At the RPBE level, the (0001) LiSc$_2$Te$_4$ surface (R$\bar{3}$m, No. 166) shows an energy of hydrogen adsorption with the revised Perdew–Burke–Ernzerhof (RPBE) functional of 0.25 eV.